First-principles data

1. Si, interstitial Ta, charge 0, spin 1/2, about C3v symmetry, nucleus: Si with 4 Si at 2.35 to 2.48 Å and 1 Ta at 2.73 Å, 2.73 Å from the atom with the most spin, mean of 3 alike: r2SCAN on HSE06 geometries (remark: sensitive to the k-mesh; the isotropic part lacks core polarization) ²⁹Si Fermi contact term -12.5 MHz, axial component b of the ²⁹Si hyperfine tensor (A∥ = a + 2b) -9.43 MHz